| Compound | Space group | Functional | Remark | Formation enthalpy [eV atom⁻¹] |
|---|---|---|---|---|
| Mn5C3 | I4/mcm | DFT-r2SCAN | doubtful: a missing or small moment may come from starting with too little spin, or none | 0.4 |
| RhNb | P4/mmm, #123 | TM | - | -0.4 |